DFT results

1. Y3Ca2Ge3 (space group #193): r2SCAN meta-GGA (remark: the magnetic order is undecided) magnetic moment per atom 0.11 μ_B/atom
2. PaV26 (space group Im-3m): r2SCAN meta-GGA (remark: the magnetic order is undecided) magnetic moment per atom 0.00 μ_B/atom
3. HfSc2Ge3 (space group #63): r2SCAN meta-GGA magnetic moment per atom 0.00 μ_B/atom
4. MgSb2O6 (space group P-31m): r2SCAN meta-GGA magnetic moment per atom 0.00 μ_B/atom
5. GaAuS2 (space group #72): r2SCAN+rVV10 magnetic moment per atom 0.00 μ_B/atom
6. TaHfMg3La3O12 (space group #70): r2SCAN meta-GGA magnetic moment per atom 0.00 μ_B/atom
7. Cu3Te (space group Pmmn): r2SCAN meta-GGA magnetic moment per atom 0.00 μ_B/atom
8. HgZn3O4 (space group C2): r2SCAN+rVV10 magnetic moment per atom 0.00 μ_B/atom
9. AgCuPd2 (space group #166): r2SCAN meta-GGA magnetic moment per atom 0.00 μ_B/atom
10. Mo15N16 (space group #8): r2SCAN meta-GGA magnetic moment per atom 0.00 μ_B/atom
11. W2SiB2 (space group Pmmn): r2SCAN meta-GGA magnetic moment per atom 0.00 μ_B/atom
12. Au5Ca6 (space group #71): r2SCAN meta-GGA magnetic moment per atom 0.00 μ_B/atom